solid W(C16H20)(Me)2 (C16H20 has SMILES CC(C)(c1ccc[cH-]1)C(C)(C)c1ccc[cH-]1), molecular crystal, SG P21/c, 4 f.u./primitive cell
functional: rev-vdW-DF2
mean W-C bond length: 2.297 Å
shortest intermolecular H-H contact: 2.04 Å
shortest intermolecular C-H contact: 2.67 Å
shortest intermolecular C-C contact: 3.33 Å